Relaxed structures from a DFT study of interstitial O near the interface of Al2O3 on 4H-SiC(0001)

They can include metastable forms and reference structures, such as a clean host or a free molecule. Learned potentials proposed many of the starting structures, and made any amorphous part.

A periodic cell (Al50C75H4O82Si75), relaxed in r2SCAN:
286
Lattice="11.0974 0 0 -0.4268 11.0892 0 0.2194 0.2714 24.2736" pbc="T T T"
C 8.16 0.802 0.135
C 5.54 9.622 0.129
C 10.331 3.125 0.237
C 7.334 3.736 0.231
C 4.338 4.37 0.191
C 6.536 6.642 0.17
C 0.334 8.255 0.202
C 8.622 8.947 0.244
C 2.546 10.6 0.192
C 11.07 0.184 0.26
C 5.179 1.509 0.316
C 2.214 2.409 0.344
C 1.306 5.287 0.381
C 9.475 6 0.427
C 3.131 7.746 0.399
Si 4.929 6.003 0.745
Si 6.483 0.27 0.786
Si 8.618 2.522 0.799
Si 6.856 8.405 0.758
Si 0.815 9.975 0.761
Si 0.456 1.893 0.878
Si 5.649 3.224 0.859
Si 7.768 5.441 0.88
Si 1.491 7.06 0.929
Si 3.877 9.394 0.863
Si 8.964 10.709 0.885
Si 3.475 1.148 0.964
Si 2.655 4.097 0.991
Si 9.839 7.73 0.986
Si 10.706 4.761 1.063
C 4.715 6.25 2.642
C 6.449 0.307 2.716
C 8.594 2.535 2.732
C 6.877 8.457 2.686
C 3.851 9.24 2.744
C 0.882 9.978 2.703
C 3.454 1.096 2.81
C 0.483 1.842 2.776
C 5.601 3.278 2.758
C 2.608 4.057 2.838
C 7.722 5.49 2.774
C 1.704 7.007 2.802
C 9.847 7.734 2.841
C 8.993 10.687 2.772
C 10.704 4.77 2.892
Si 5.162 7.977 3.32
Si 1.737 0.592 3.398
Si 9.861 1.324 3.397
Si 6.888 2.037 3.37
Si 3.901 2.818 3.433
Si 8.983 4.25 3.434
Si 6.016 5.008 3.379
Si 3.022 5.787 3.396
Si 8.131 7.226 3.4
Si 2.141 8.745 3.389
Si 10.279 9.472 3.402
Si 7.292 10.178 3.377
Si 4.324 10.95 3.402
Si 0.899 3.541 3.463
Si 0.014 6.503 3.48
C 5.153 7.972 5.239
C 1.745 0.579 5.292
C 9.859 1.323 5.295
C 6.871 2.046 5.276
C 3.887 2.802 5.312
C 0.899 3.536 5.335
C 8.99 4.266 5.318
C 6.002 5.022 5.274
C 3.03 5.772 5.29
C 0.034 6.496 5.344
C 8.137 7.233 5.292
C 2.166 8.722 5.284
C 10.288 9.462 5.294
C 7.292 10.179 5.276
C 4.309 10.93 5.286
Si 6.446 0.323 5.914
Si 3.453 1.071 5.92
Si 0.468 1.806 5.936
Si 8.569 2.541 5.931
Si 5.6 3.29 5.916
Si 2.608 4.038 5.935
Si 7.713 5.509 5.923
Si 4.734 6.257 5.913
Si 1.747 6.994 5.936
Si 9.846 7.738 5.929
Si 6.857 8.462 5.912
Si 3.879 9.204 5.909
Si 0.892 9.947 5.928
Si 8.999 10.685 5.916
Si 10.703 4.762 5.951
C 6.435 0.319 7.797
C 3.456 1.068 7.802
C 0.473 1.799 7.817
C 8.564 2.54 7.817
C 5.604 3.294 7.802
C 2.609 4.03 7.818
C 10.706 4.759 7.827
C 7.723 5.511 7.803
C 4.738 6.251 7.802
C 1.749 6.977 7.82
C 9.851 7.733 7.803
C 6.856 8.46 7.799
C 3.878 9.199 7.805
C 0.899 9.931 7.81
C 8.997 10.682 7.802
Si 8.131 0.81 8.444
Si 5.168 1.563 8.425
Si 2.185 2.3 8.445
Si 10.276 3.023 8.441
Si 4.321 4.522 8.438
Si 9.428 6.011 8.448
Si 8.564 8.956 8.441
Si 10.714 11.156 8.439
Si 7.305 3.8 8.458
Si 1.32 5.249 8.459
Si 6.447 6.734 8.454
Si 3.455 7.476 8.451
Si 0.462 8.205 8.451
Si 5.584 9.685 8.459
Si 2.601 10.436 8.451
C 8.111 0.799 10.339
C 5.169 1.571 10.297
C 10.265 3.005 10.319
C 4.322 4.51 10.332
C 9.447 6.021 10.317
C 6.454 6.727 10.337
C 3.446 7.467 10.348
C 0.472 8.188 10.342
C 8.562 8.957 10.318
C 10.721 11.137 10.323
C 2.192 2.299 10.352
C 7.316 3.817 10.37
C 1.318 5.225 10.362
C 5.575 9.675 10.365
C 2.603 10.444 10.355
Si 0.47 1.782 10.908
Si 8.549 2.522 10.905
Si 5.617 3.287 10.923
Si 2.618 4.022 10.945
Si 4.753 6.242 10.948
Si 8.99 10.672 10.917
Si 6.395 0.312 10.986
Si 3.481 1.084 10.96
Si 10.677 4.745 10.95
Si 7.772 5.565 11.037
Si 1.739 6.942 10.961
Si 9.848 7.742 10.966
Si 6.864 8.443 11.005
Si 3.869 9.187 10.965
Si 0.902 9.903 10.965
H 0.507 1.734 12.382
H 4.722 6.215 12.438
O 10.561 4.673 12.533
O 6.168 0.356 12.619
O 3.623 1.167 12.64
O 8.438 2.454 12.562
O 5.61 3.2 12.593
O 2.773 4.018 12.62
O 1.812 6.891 12.615
O 9.742 7.908 12.617
O 6.901 8.313 12.603
O 3.749 9.278 12.62
O 0.903 9.707 12.61
O 9.075 10.74 12.551
O 7.968 5.737 12.66
Al 4.231 10.853 13.499
Al 4.029 2.904 13.559
Al 8.086 7.424 13.575
Al 9.371 4.083 13.688
Al 2.02 8.466 13.679
Al 10.142 9.419 13.716
Al 9.572 1.034 13.772
Al 6.901 2.36 13.756
Al 2.549 5.394 13.938
O 10.341 2.602 14.148
O 10.458 11.092 14.456
O 7.962 1.03 14.595
O 5.138 1.956 14.649
O 7.742 3.764 14.578
O 8.689 8.874 14.636
O 3.933 4.37 14.712
O 2.852 7.051 14.709
O 2.739 10.119 14.653
O 0.492 8.773 14.778
O 2.024 1.608 14.907
O 1.265 4.514 14.944
Al 1.082 10.98 14.895
Al 0.722 2.76 15.08
O 9.758 5.214 15.068
O 7.609 6.795 15.242
O 5.11 10.573 15.2
Al 7.915 5.117 15.739
Al 6.719 11.191 15.791
Al 0.147 5.478 15.958
Al 3.851 9.574 16.109
Al 4.763 1.272 16.252
Al 8.127 8.347 16.261
Al 4.449 4.311 16.396
Al 2.913 7.126 16.477
O 1.005 6.867 16.606
O 4.607 7.979 16.612
Al 0.377 8.578 16.604
O 10.99 2.343 16.654
O 6.227 4.316 16.723
O 0.62 10.596 16.651
O 6.414 1.355 16.911
O 2.355 8.836 16.938
O 7.417 10.016 16.862
O 4.022 2.688 17.102
O 3.264 5.458 17.218
O 9.724 8.456 17.156
O 3.539 11.018 17.226
O 8.817 5.012 17.338
Al 0.256 0.881 17.546
O 0.328 4.668 17.578
Al 6.893 2.922 17.679
O 7.214 7.429 17.729
Al 10.034 3.539 17.757
O 8.566 2.538 18.042
Al 1.891 10.355 17.976
Al 5.427 7.733 18.234
Al 1.88 5.061 18.343
O 1.849 1.007 18.415
Al 8.524 6.411 18.399
O 9.684 11.188 18.515
Al 3.255 2.077 18.57
Al 7.137 10.304 18.63
O 0.651 8.959 18.659
O 5.549 9.542 18.767
Al 9.914 8.987 19.009
O 3.737 7.719 19.104
O 2.351 3.501 19.176
O 10.623 2.653 19.279
O 6.228 3.403 19.338
Al 9.203 1.411 19.396
O 9.762 7.181 19.395
O 7.366 0.798 19.548
O 4.588 1.226 19.515
Al 2.033 8.053 19.474
Al 4.321 10.531 19.497
O 1.625 6.276 19.607
O 5.556 6.359 19.59
O 8.161 9.284 19.569
O 2.629 9.999 19.651
O 8.192 5.387 19.83
Al 6.528 5.011 20.017
Al 0.99 2.882 20.181
Al 6.035 2.003 20.431
Al 4.221 7.008 20.719
Al 9.415 6.295 20.937
O 10.159 9.534 20.9
O 9.69 0.996 21.116
O 1.589 1.443 21.094
O 0.723 4.256 21.226
O 2.598 7.948 21.323
O 4.448 10.248 21.294
Al 1.556 5.976 21.445
Al 8.451 9.175 21.351
O 3.459 5.519 21.537
O 4.541 2.648 21.611
Al 2.689 9.761 21.557
Al -0.211 11.207 21.552
O 11.016 6.948 21.708
O 8.156 7.395 21.668
O 7.328 2.317 21.787
O 5.456 7.878 21.846
O 6.44 5.055 21.851
O 1.04 9.94 22.038
O 7.221 10.354 21.952
Al 3.079 1.641 22.096
O 9.289 4.735 22.079
Al 8.403 0.901 22.374
Al 5.672 9.62 22.403
Al 7.72 3.937 22.542
Al 6.718 6.785 22.468
Al -0.088 8.598 22.491
Al 4.076 4.184 22.554
Al 10.896 4.251 22.745
O 2.948 11.192 22.998
O 9.303 9.178 23.107
O 10.999 0.706 23.163
O 2.646 2.973 23.16
O 1.22 5.382 23.241
H 5.382 1.809 23.497
H 9.742 6.319 23.614
O 4.068 7.197 23.992

A periodic cell (Al50C75H4O82Si75), relaxed in r2SCAN:
286
Lattice="11.0974 0 0 -0.4268 11.0892 0 0.2194 0.2714 24.2736" pbc="T T T"
C 8.157 0.793 0.121
C 1.224 4.876 0.074
C 10.239 3.015 0.199
C 7.293 3.754 0.216
C 4.269 4.456 0.175
C 6.472 6.671 0.212
C 5.616 9.677 0.187
C 0.024 0.126 0.302
C 5.168 1.536 0.332
C 3.545 7.653 0.343
C 0.415 8.34 0.256
C 8.675 8.918 0.258
C 2.595 10.488 0.302
C 2.213 2.262 0.391
C 9.459 6.008 0.397
Si 6.488 0.288 0.81
Si 8.561 2.5 0.799
Si 4.734 6.219 0.784
Si 6.889 8.419 0.785
Si 0.428 1.846 0.883
Si 5.594 3.291 0.854
Si 7.724 5.468 0.887
Si 1.797 7.314 0.863
Si 3.985 9.305 0.942
Si 0.857 9.988 0.91
Si 8.983 10.689 0.857
Si 3.497 1.064 1.006
Si 2.648 3.967 0.972
Si 10.639 4.69 0.951
Si 9.917 7.726 0.997
C 6.466 0.317 2.737
C 8.585 2.53 2.729
C 4.74 6.241 2.714
C 1.755 6.992 2.729
C 6.904 8.452 2.712
C 3.473 1.071 2.847
C 0.482 1.819 2.778
C 5.595 3.286 2.758
C 2.604 4.041 2.82
C 10.722 4.75 2.809
C 7.73 5.487 2.776
C 9.877 7.722 2.842
C 3.9 9.242 2.807
C 0.911 9.96 2.795
C 9.015 10.678 2.757
Si 1.753 0.585 3.434
Si 9.86 1.315 3.394
Si 6.884 2.044 3.377
Si 3.906 2.808 3.436
Si 0.899 3.529 3.439
Si 8.999 4.249 3.408
Si 6.019 5.011 3.39
Si 3.046 5.774 3.389
Si 0.058 6.486 3.419
Si 8.156 7.217 3.404
Si 5.187 7.967 3.366
Si 2.19 8.727 3.417
Si 10.295 9.458 3.422
Si 7.311 10.177 3.382
Si 4.349 10.938 3.443
C 1.758 0.576 5.318
C 9.867 1.315 5.295
C 6.879 2.046 5.283
C 3.897 2.798 5.317
C 0.907 3.527 5.319
C 9.011 4.262 5.301
C 6.021 5.012 5.288
C 3.041 5.758 5.29
C 0.06 6.482 5.307
C 8.157 7.225 5.296
C 5.178 7.964 5.276
C 2.187 8.703 5.305
C 10.297 9.453 5.307
C 7.308 10.176 5.284
C 4.328 10.928 5.321
Si 6.462 0.321 5.926
Si 3.468 1.068 5.937
Si 0.476 1.802 5.938
Si 8.58 2.539 5.925
Si 5.61 3.287 5.923
Si 2.615 4.031 5.931
Si 10.72 4.758 5.935
Si 7.73 5.5 5.92
Si 4.749 6.245 5.921
Si 1.763 6.976 5.936
Si 9.868 7.721 5.92
Si 6.879 8.455 5.923
Si 3.901 9.195 5.93
Si 0.907 9.935 5.936
Si 9.011 10.678 5.923
C 6.451 0.314 7.809
C 3.467 1.063 7.816
C 0.482 1.796 7.821
C 8.576 2.538 7.815
C 5.612 3.287 7.809
C 2.617 4.022 7.818
C 10.72 4.754 7.82
C 7.738 5.503 7.803
C 4.749 6.241 7.812
C 1.762 6.967 7.822
C 9.869 7.721 7.799
C 6.875 8.453 7.811
C 3.893 9.193 7.824
C 0.913 9.922 7.819
C 9.011 10.677 7.808
Si 8.146 0.807 8.445
Si 5.181 1.558 8.432
Si 2.194 2.296 8.449
Si 10.286 3.021 8.44
Si 4.328 4.514 8.442
Si 9.442 6.003 8.443
Si 8.582 8.947 8.441
Si 10.727 11.15 8.44
Si 7.315 3.795 8.456
Si 1.331 5.242 8.458
Si 6.461 6.725 8.456
Si 3.467 7.467 8.458
Si 0.477 8.193 8.451
Si 5.601 9.68 8.466
Si 2.613 10.43 8.459
C 8.123 0.797 10.34
C 5.179 1.567 10.303
C 10.274 3.002 10.323
C 4.329 4.505 10.338
C 9.457 6.015 10.315
C 6.467 6.718 10.344
C 0.484 8.176 10.345
C 8.576 8.951 10.32
C 10.731 11.131 10.325
C 2.201 2.297 10.357
C 7.323 3.812 10.37
C 1.33 5.221 10.363
C 3.457 7.46 10.358
C 5.589 9.671 10.373
C 2.611 10.438 10.365
Si 0.479 1.777 10.908
Si 8.555 2.519 10.901
Si 5.622 3.284 10.927
Si 2.626 4.019 10.95
Si 10.691 4.744 10.947
Si 9 10.669 10.914
Si 6.409 0.311 10.987
Si 3.489 1.081 10.962
Si 7.787 5.553 11.035
Si 4.765 6.235 10.952
Si 1.752 6.934 10.97
Si 9.859 7.734 10.964
Si 6.877 8.436 11.004
Si 3.881 9.181 10.968
Si 0.907 9.892 10.962
H 0.521 1.726 12.381
H 4.733 6.206 12.444
O 10.581 4.689 12.53
O 9.074 10.741 12.55
O 6.186 0.37 12.621
O 3.631 1.168 12.64
O 8.423 2.46 12.561
O 5.608 3.211 12.598
O 2.774 4.028 12.631
O 1.829 6.882 12.634
O 9.747 7.902 12.619
O 6.915 8.297 12.603
O 3.765 9.276 12.621
O 0.882 9.677 12.606
O 8.002 5.707 12.668
Al 4.244 10.848 13.483
Al 4.017 2.915 13.563
Al 8.115 7.429 13.559
Al 6.903 2.356 13.749
Al 9.35 4.113 13.653
Al 1.99 8.489 13.692
Al 10.17 9.436 13.702
Al 9.573 1.045 13.76
Al 2.547 5.429 13.932
O 10.333 2.626 14.1
O 10.49 11.123 14.417
O 7.97 1.023 14.609
O 5.145 1.953 14.629
O 7.738 3.764 14.597
O 8.698 8.909 14.627
O 2.703 10.146 14.613
O 3.937 4.403 14.728
O 2.861 7.088 14.734
O 0.459 8.749 14.796
O 2.045 1.693 14.881
Al 1.092 11.074 14.915
Al 0.705 2.803 15.035
O 1.263 4.553 14.956
O 9.761 5.225 15.051
O 7.618 6.814 15.233
O 5.136 10.491 15.156
Al 7.941 5.132 15.734
Al 6.701 11.169 15.785
Al 0.133 5.479 15.985
Al 3.808 9.613 16.076
Al 4.758 1.35 16.231
Al 8.14 8.361 16.223
Al 4.448 4.393 16.413
Al 2.833 7.155 16.493
O 10.93 2.364 16.581
Al 0.361 8.597 16.625
O 0.971 6.87 16.651
O 0.571 10.695 16.652
O 6.24 4.385 16.761
O 4.523 7.995 16.81
O 6.414 1.374 16.892
O 2.299 8.877 16.859
O 7.356 9.983 16.899
O 3.458 11.121 17.043
O 4.077 2.762 17.112
O 9.689 8.398 17.172
O 8.898 5.055 17.321
O 3.253 5.525 17.265
Al 0.199 0.976 17.625
O 0.35 4.658 17.636
Al 6.847 2.942 17.689
Al 10.032 3.536 17.713
O 7.285 7.417 17.711
Al 1.9 10.429 17.881
O 8.525 2.619 18.12
Al 5.62 7.746 18.189
O 1.851 1.105 18.411
Al 1.879 5.145 18.413
Al 8.672 6.488 18.363
O 9.611 11.122 18.523
Al 3.317 2.093 18.55
O 0.574 9.045 18.63
Al 7.116 10.255 18.689
O 5.527 9.443 18.88
Al 9.889 9.086 19
O 10.699 2.404 19.081
O 2.42 3.535 19.182
Al 9.128 1.39 19.383
O 6.162 3.433 19.351
O 2.683 9.968 19.373
O 7.367 0.759 19.549
O 4.613 1.158 19.458
O 5.33 6.417 19.484
O 9.847 7.222 19.461
O 8.158 9.23 19.628
O 1.676 6.392 19.694
Al 4.303 10.442 19.664
O 8.124 5.514 19.759
Al 6.471 5.096 19.924
Al 1.76 8.371 19.858
Al 1.045 2.73 19.999
Al 5.911 2.021 20.447
O 3.356 8.096 20.647
Al 9.438 6.24 20.938
O 10.187 9.711 20.927
O 1.529 1.333 21.049
O 0.483 4.097 20.951
Al 4.41 6.84 21.03
O 9.61 1.177 21.198
Al 1.437 5.66 21.413
Al 8.513 9.147 21.42
O 4.506 10.326 21.426
Al 11.148 0.246 21.504
O 4.431 2.543 21.567
O 3.39 5.425 21.596
O 1.349 9.055 21.551
O 8.306 7.354 21.747
O 7.175 2.298 21.796
O 6.409 5.12 21.769
O -0.052 6.758 21.812
O 5.738 7.841 21.794
O 9.179 4.614 21.991
Al 3.019 9.334 22.042
O 7.257 10.315 21.982
Al 3.021 1.399 22.104
Al 8.237 0.906 22.38
Al 7.594 3.921 22.524
Al 5.71 9.55 22.503
Al 10.717 3.911 22.583
Al 3.953 4.039 22.613
Al 6.872 6.763 22.557
Al 0.021 8.463 22.586
O 1.178 4.666 23.032
O 2.754 10.946 23.049
O 9.388 9.139 23.116
O 0.354 0.427 23.154
O 2.728 2.716 23.22
O 3.705 8.217 23.191
H 5.354 1.784 23.511
H 9.717 6.313 23.583
O 1.882 6.406 24.024

A periodic cell (Al50C75H4O82Si75, charge +1, net moment 1 μB), relaxed in r2SCAN:
286
Lattice="11.0974 0 0 -0.4268 11.0892 0 0.2194 0.2714 24.2736" pbc="T T T"
C 1.191 4.9 0.025
C 8.156 0.788 0.118
C 10.246 3.008 0.189
C 7.29 3.753 0.21
C 4.254 4.46 0.173
C 6.473 6.668 0.211
C 0.417 8.32 0.247
C 5.61 9.671 0.182
C 0.021 0.114 0.296
C 5.163 1.537 0.326
C 3.532 7.646 0.33
C 8.672 8.909 0.26
C 2.587 10.496 0.291
C 2.197 2.283 0.365
C 9.467 5.996 0.394
Si 6.485 0.284 0.811
Si 8.552 2.491 0.801
Si 4.74 6.223 0.792
Si 6.888 8.416 0.789
Si 0.421 1.829 0.889
Si 5.596 3.285 0.858
Si 7.718 5.462 0.892
Si 1.799 7.337 0.916
Si 3.98 9.306 0.942
Si 0.855 9.98 0.907
Si 8.978 10.681 0.86
Si 3.497 1.068 1.005
Si 2.682 3.945 1.011
Si 10.595 4.658 0.979
Si 9.914 7.721 0.999
C 6.464 0.316 2.733
C 8.585 2.529 2.726
C 4.738 6.242 2.714
C 6.902 8.451 2.712
C 3.469 1.074 2.842
C 0.481 1.816 2.776
C 5.593 3.287 2.756
C 2.599 4.042 2.828
C 10.726 4.747 2.812
C 7.731 5.485 2.776
C 1.755 6.995 2.751
C 9.877 7.719 2.841
C 3.897 9.24 2.804
C 0.91 9.957 2.791
C 9.014 10.676 2.756
Si 1.75 0.581 3.438
Si 9.857 1.311 3.399
Si 6.884 2.041 3.381
Si 3.912 2.801 3.447
Si 8.991 4.245 3.418
Si 6.019 5.011 3.396
Si 3.051 5.779 3.405
Si 0.054 6.489 3.432
Si 8.155 7.218 3.409
Si 5.187 7.968 3.373
Si 2.191 8.734 3.434
Si 10.293 9.456 3.427
Si 7.309 10.175 3.386
Si 4.348 10.937 3.445
Si 0.895 3.52 3.452
C 1.757 0.574 5.316
C 9.866 1.313 5.294
C 6.878 2.046 5.282
C 3.896 2.797 5.319
C 0.907 3.525 5.322
C 9.011 4.261 5.302
C 6.021 5.012 5.288
C 3.041 5.757 5.294
C 0.059 6.48 5.311
C 8.156 7.224 5.296
C 5.176 7.965 5.276
C 2.187 8.704 5.312
C 10.297 9.452 5.307
C 7.307 10.176 5.284
C 4.326 10.928 5.319
Si 6.461 0.32 5.93
Si 3.467 1.066 5.942
Si 0.475 1.8 5.944
Si 8.58 2.537 5.93
Si 5.612 3.288 5.929
Si 2.615 4.03 5.94
Si 10.719 4.757 5.943
Si 7.73 5.501 5.926
Si 4.75 6.245 5.928
Si 1.762 6.977 5.944
Si 9.867 7.721 5.927
Si 6.878 8.456 5.928
Si 3.901 9.196 5.937
Si 0.905 9.935 5.944
Si 9.01 10.677 5.928
C 6.451 0.314 7.809
C 3.467 1.063 7.817
C 0.482 1.795 7.822
C 8.576 2.537 7.815
C 5.612 3.287 7.809
C 2.617 4.021 7.819
C 10.72 4.753 7.822
C 7.738 5.503 7.803
C 4.749 6.241 7.814
C 1.761 6.967 7.824
C 9.869 7.721 7.801
C 6.874 8.453 7.812
C 3.893 9.193 7.826
C 0.912 9.922 7.821
C 9.01 10.677 7.808
Si 8.145 0.806 8.448
Si 5.18 1.557 8.435
Si 10.286 3.02 8.444
Si 4.329 4.514 8.445
Si 9.442 6.003 8.448
Si 8.581 8.948 8.446
Si 10.726 11.15 8.445
Si 2.194 2.295 8.453
Si 7.315 3.795 8.459
Si 1.331 5.242 8.462
Si 6.462 6.725 8.461
Si 3.467 7.467 8.463
Si 0.476 8.194 8.456
Si 5.601 9.68 8.471
Si 2.613 10.43 8.464
C 8.123 0.797 10.341
C 5.179 1.567 10.304
C 10.274 3.003 10.324
C 4.329 4.505 10.337
C 9.457 6.016 10.317
C 6.467 6.718 10.346
C 0.484 8.177 10.348
C 8.576 8.952 10.322
C 10.731 11.132 10.327
C 2.201 2.297 10.357
C 7.324 3.812 10.369
C 1.33 5.221 10.363
C 3.457 7.46 10.359
C 5.589 9.671 10.375
C 2.611 10.438 10.367
Si 0.48 1.778 10.912
Si 8.554 2.519 10.903
Si 5.624 3.284 10.925
Si 2.626 4.019 10.95
Si 10.692 4.744 10.949
Si 9 10.67 10.918
Si 6.408 0.311 10.99
Si 3.49 1.082 10.964
Si 7.787 5.553 11.038
Si 4.765 6.235 10.955
Si 1.752 6.934 10.971
Si 9.859 7.735 10.967
Si 6.877 8.436 11.007
Si 3.88 9.181 10.971
Si 0.907 9.894 10.965
H 0.522 1.728 12.384
H 4.733 6.205 12.446
O 10.585 4.693 12.531
O 6.183 0.365 12.623
O 3.632 1.171 12.642
O 8.422 2.462 12.561
O 5.612 3.215 12.594
O 2.774 4.029 12.628
O 1.83 6.881 12.634
O 9.747 7.904 12.621
O 6.915 8.297 12.605
O 3.759 9.276 12.624
O 0.882 9.681 12.609
O 9.076 10.743 12.552
O 8.005 5.704 12.671
Al 4.241 10.851 13.481
Al 4.023 2.924 13.558
Al 8.117 7.431 13.561
Al 9.35 4.119 13.651
Al 1.994 8.492 13.69
Al 10.171 9.44 13.702
Al 9.574 1.05 13.761
Al 6.905 2.363 13.751
Al 2.549 5.436 13.924
O 10.333 2.631 14.099
O 10.49 11.126 14.421
O 7.972 1.027 14.61
O 5.154 1.968 14.627
O 7.74 3.768 14.6
O 8.7 8.913 14.629
O 2.704 10.151 14.618
O 3.941 4.413 14.717
O 2.864 7.096 14.731
O 0.461 8.751 14.797
O 2.047 1.696 14.886
Al 1.093 11.079 14.912
Al 0.706 2.807 15.03
O 1.267 4.558 14.952
O 9.76 5.232 15.052
O 7.617 6.819 15.237
O 5.127 10.516 15.169
Al 7.941 5.137 15.732
Al 6.707 11.174 15.786
Al 0.136 5.484 15.974
Al 3.802 9.624 16.08
Al 4.765 1.343 16.217
Al 8.141 8.363 16.22
Al 4.456 4.395 16.397
Al 2.84 7.161 16.486
O 10.926 2.364 16.578
Al 0.365 8.595 16.619
O 0.978 6.869 16.654
O 0.573 10.7 16.654
O 6.245 4.395 16.758
O 4.525 8.007 16.809
O 6.416 1.372 16.896
O 2.299 8.882 16.867
O 7.359 9.986 16.902
O 4.089 2.763 17.097
O 3.451 11.133 17.056
O 9.691 8.395 17.175
O 8.895 5.054 17.324
O 3.266 5.529 17.251
Al 0.193 0.974 17.612
O 0.349 4.657 17.624
Al 6.848 2.946 17.675
Al 10.027 3.538 17.703
O 7.289 7.421 17.717
Al 1.895 10.435 17.884
O 8.522 2.616 18.114
Al 5.622 7.751 18.181
O 1.838 1.123 18.423
Al 1.885 5.142 18.377
Al 8.675 6.488 18.358
Al 3.327 2.092 18.527
O 9.616 11.124 18.532
O 0.571 9.052 18.634
Al 7.117 10.259 18.688
O 5.53 9.445 18.885
Al 9.886 9.083 18.988
O 10.688 2.419 19.085
O 2.433 3.54 19.166
O 6.167 3.433 19.346
Al 9.13 1.399 19.378
O 2.68 9.977 19.378
O 4.611 1.162 19.462
O 5.332 6.418 19.483
O 9.848 7.223 19.465
O 7.366 0.763 19.561
O 8.164 9.238 19.632
O 1.679 6.389 19.664
Al 4.303 10.448 19.655
O 8.125 5.517 19.763
Al 1.764 8.38 19.844
Al 6.472 5.094 19.911
Al 1.065 2.705 19.963
Al 5.929 2.012 20.429
O 3.354 8.091 20.639
Al 9.433 6.239 20.931
O 1.533 1.323 21.047
O 0.524 4.065 20.964
Al 4.412 6.839 21.017
O 10.193 9.695 20.953
O 9.616 1.177 21.2
Al 1.441 5.656 21.343
Al 8.511 9.144 21.418
O 4.504 10.323 21.424
Al 11.152 0.244 21.498
O 1.353 9.054 21.544
O 4.438 2.541 21.575
O 3.379 5.429 21.6
O 7.178 2.297 21.797
O 6.402 5.117 21.768
O -0.038 6.74 21.81
O 8.307 7.349 21.754
O 5.728 7.841 21.805
O 9.189 4.603 21.985
Al 3.021 9.33 22.03
O 7.262 10.315 21.984
Al 3.026 1.397 22.089
Al 8.24 0.906 22.373
Al 7.595 3.919 22.513
Al 5.717 9.557 22.492
Al 10.722 3.887 22.56
Al 3.967 4.035 22.593
Al 6.867 6.761 22.553
Al 0.007 8.477 22.555
O 1.18 4.695 23.04
O 2.756 10.947 23.046
O 9.383 9.132 23.123
O 0.353 0.427 23.152
O 2.707 2.723 23.207
O 3.667 8.197 23.19
H 5.354 1.786 23.506
H 9.725 6.291 23.58
O 1.874 6.386 24.093
